an isolated pair of neutral O and Tl atoms (lowest electronic state found, classical scattering by the repulsive part of the potential, by centre-of-mass energy) was studied in scalar-relativistic CCSD(T) (remark: not checked against measurements), where its momentum-transfer cross section at 100 eV equals 3.26 Å², its momentum-transfer cross section at 300 eV equals 1.97 Å², its momentum-transfer cross section at 1000 eV equals 1.01 Å² and its momentum-transfer cross section at 3000 eV equals 0.488 Å².
Within scalar-relativistic MP2, the H–Ru pair (neutral atoms, isolated) (lowest electronic state found, classical scattering, repulsive part of the potential, vs. center-of-mass energy) (remark: not checked against measurements) is found to have a momentum-transfer cross section at 100 eV of 1.04 Å², a momentum-transfer cross section at 300 eV of 0.512 Å², a momentum-transfer cross section at 1000 eV of 0.179 Å² and a momentum-transfer cross section at 3000 eV of 0.0566 Å².
an isolated pair of neutral Co and As atoms (lowest electronic state found, classical scattering by the repulsive part of the potential, by centre-of-mass energy) was studied in scalar-relativistic r2SCAN (remark: not checked against measurements), where its momentum-transfer cross section at 100 eV equals 3.58 Å², its momentum-transfer cross section at 300 eV equals 2.29 Å², its momentum-transfer cross section at 1000 eV equals 1.23 Å² and its momentum-transfer cross section at 3000 eV equals 0.618 Å².
the In–In pair (neutral atoms, isolated) (lowest electronic state found, classical scattering, repulsive part of the potential, vs. center-of-mass energy) was studied in scalar-relativistic Hartree-Fock (remark: not checked against measurements), where its momentum-transfer cross section at 100 eV equals 5.50 Å², its momentum-transfer cross section at 300 eV equals 3.60 Å², its momentum-transfer cross section at 1000 eV equals 2.00 Å² and its momentum-transfer cross section at 3000 eV equals 1.09 Å².
Within scalar-relativistic r2SCAN, the Li–As pair (neutral atoms, isolated) (lowest electronic state found, classical scattering, repulsive part of the potential, vs. center-of-mass energy) (remark: not checked against measurements) is found to have a momentum-transfer cross section at 100 eV of 1.69 Å², a momentum-transfer cross section at 300 eV of 0.872 Å², a momentum-transfer cross section at 1000 eV of 0.345 Å² and a momentum-transfer cross section at 3000 eV of 0.130 Å².
Within scalar-relativistic MP2, the Mn–Pt pair (neutral atoms, isolated) (lowest electronic state found, classical scattering, repulsive part of the potential, vs. center-of-mass energy) (remark: not checked against measurements; less sure, as one determinant describes the pair poorly; far from CCSD(T), as second order isn't enough) is found to have a momentum-transfer cross section at 100 eV of 4.14 Å².
Within scalar-relativistic r2SCAN, an isolated pair of neutral Ca and La atoms (lowest electronic state found, classical scattering by the repulsive part of the potential, by centre-of-mass energy) (remark: not checked against measurements) is found to have a momentum-transfer cross section at 100 eV of 4.82 Å², a momentum-transfer cross section at 300 eV of 2.89 Å², a momentum-transfer cross section at 1000 eV of 1.46 Å² and a momentum-transfer cross section at 3000 eV of 0.739 Å².
Within scalar-relativistic MP2, the H–Au pair (neutral atoms, isolated) (lowest electronic state found, classical scattering, repulsive part of the potential, vs. center-of-mass energy) (remark: not checked against measurements) is found to have a momentum-transfer cross section at 100 eV of 1.16 Å², a momentum-transfer cross section at 300 eV of 0.595 Å², a momentum-transfer cross section at 1000 eV of 0.235 Å² and a momentum-transfer cross section at 3000 eV of 0.0867 Å².
an isolated pair of neutral Ba and Tl atoms (lowest electronic state found, classical scattering by the repulsive part of the potential, by centre-of-mass energy) was studied in scalar-relativistic ωB97M-V (remark: not checked against measurements), where its momentum-transfer cross section at 100 eV equals 6.33 Å², its momentum-transfer cross section at 300 eV equals 4.06 Å², its momentum-transfer cross section at 1000 eV equals 2.36 Å² and its momentum-transfer cross section at 3000 eV equals 1.32 Å².
the Rb–Cs pair (neutral atoms, isolated) (lowest electronic state found, classical scattering, repulsive part of the potential, vs. center-of-mass energy) was studied in scalar-relativistic MP2 (remark: not checked against measurements), where its momentum-transfer cross section at 100 eV equals 6.29 Å², its momentum-transfer cross section at 300 eV equals 3.67 Å², its momentum-transfer cross section at 1000 eV equals 1.91 Å² and its momentum-transfer cross section at 3000 eV equals 0.999 Å².
Within scalar-relativistic LDA, the Ti–Bi pair (neutral atoms, isolated) (lowest electronic state found, classical scattering, repulsive part of the potential, vs. center-of-mass energy) (remark: not checked against measurements) is found to have a momentum-transfer cross section at 100 eV of 4.97 Å², a momentum-transfer cross section at 300 eV of 3.07 Å², a momentum-transfer cross section at 1000 eV of 1.65 Å² and a momentum-transfer cross section at 3000 eV of 0.874 Å².
the Br–La pair (neutral atoms, isolated) (lowest electronic state found, classical scattering, repulsive part of the potential, vs. center-of-mass energy) was studied in scalar-relativistic Hartree-Fock (remark: not checked against measurements), where its momentum-transfer cross section at 100 eV equals 5.76 Å², its momentum-transfer cross section at 300 eV equals 3.48 Å², its momentum-transfer cross section at 1000 eV equals 1.84 Å² and its momentum-transfer cross section at 3000 eV equals 0.967 Å².
Within scalar-relativistic LDA, the H–S pair (neutral atoms, isolated) (lowest electronic state found, classical scattering, repulsive part of the potential, vs. center-of-mass energy) (remark: not checked against measurements) is found to have a momentum-transfer cross section at 100 eV of 0.732 Å², a momentum-transfer cross section at 300 eV of 0.284 Å², a momentum-transfer cross section at 1000 eV of 0.0785 Å² and a momentum-transfer cross section at 3000 eV of 0.0201 Å².
Within scalar-relativistic Hartree-Fock, an isolated pair of neutral He and Sr atoms (lowest electronic state found, classical scattering by the repulsive part of the potential, by centre-of-mass energy) (remark: not checked against measurements) is found to have a momentum-transfer cross section at 100 eV of 1.72 Å², a momentum-transfer cross section at 300 eV of 0.815 Å², a momentum-transfer cross section at 1000 eV of 0.300 Å² and a momentum-transfer cross section at 3000 eV of 0.103 Å².
Within scalar-relativistic MP2, an isolated pair of neutral Te and I atoms (lowest electronic state found, classical scattering by the repulsive part of the potential, by centre-of-mass energy) (remark: not checked against measurements) is found to have a momentum-transfer cross section at 100 eV of 6.11 Å² and a momentum-transfer cross section at 300 eV of 3.86 Å².
an isolated pair of neutral O and Os atoms (lowest electronic state found, classical scattering by the repulsive part of the potential, by centre-of-mass energy) was studied in scalar-relativistic ωB97M-V (remark: not checked against measurements), where its momentum-transfer cross section at 100 eV equals 2.70 Å², its momentum-transfer cross section at 300 eV equals 1.73 Å², its momentum-transfer cross section at 1000 eV equals 0.933 Å² and its momentum-transfer cross section at 3000 eV equals 0.455 Å².